Calculated properties

Task: estimate the r2SCAN molecular dynamics result for the recoil ejection of SiH from the surface of Si(111), with one H on each top Si atom, then modified (added H: 1.7 per nm²) (kick along the outward normal to the group SiH as a whole, which has 3 Si-Si bonds to the surface and whose Si lies 1.50 Å below the highest atom, 1.15 nm² cell at 0 K, one trajectory after a recoil of 9.896 eV).
Answer: force on SiH at 6.73 fs (positive back toward the surface) 3.06 eV/Å, force on SiH at 13.92 fs (positive back toward the surface) 4.93 eV/Å, force on SiH at 22.43 fs (positive back toward the surface) 4.93 eV/Å, force on SiH at 33.52 fs (positive back toward the surface) 3.76 eV/Å, force on SiH at 47.79 fs (positive back toward the surface) 1.49 eV/Å and force on SiH at 70.28 fs (positive back toward the surface) 0.37 eV/Å